{"compound": "Pt3Ni7", "space_group": "Pmm2", "system": "(110) surface, 4.2 Å film", "method": "DFT-HSE06", "remark": "doubtful: the cells may be in different spin or electronic states, so their differences needn't come from the stated change", "magnetic moment per atom [μ_B/atom]": 0.82}
{"compound": "Y3Fe8Ni", "space_group": "R-3m", "system": "neutral Fe vacancy (7-fold site), 36-atom cell", "method": "HISS", "remark": "doubtful: the cells may be in different spin or electronic states, so their differences needn't come from the stated change", "D(E) averaged from about 0.4 eV below to about 0.4 eV above EF [states/eV per atom]": 0.361, "spin polarisation in the vicinity of the Fermi level [%]": -16.09, "M_tot per cell [μ_B]": 56.6}
{"compound": "Ge2SnTe4", "space_group": "P-1", "system": "Sb substituting for Ge, 1 in 10", "method": "DFT-HSE06", "remark": "doubtful: it includes the strain energy of another functional's geometry", "substitutional energy [eV]": -0.16}
{"compound": "tetragonal Ga2Au2Y", "space_group": "P4/nmm, tetragonal", "system": "(100) slab, thickness t = 4.3 Å", "method": "HISS", "remark": "doubtful: the cells may differ in a second way, such as a distortion that only some of them made, so their differences needn't come from the stated change", "D(E) averaged from about 0.2 eV below to about 0.2 eV above EF [states/eV per atom]": 0.578}